First-principles data

formula; space group; theory; density [g/cm³]; mean distance to the nearest neighbour [Å]; lattice constant a [Å]; lattice constant b [Å]; lattice constant c [Å]; β of the conventional cell [°]
Ba2MgCdZn2Se6; C2/m; DFT-r2SCAN; 5.410; 2.655; 14.05; 4.153; 10.70; 92.01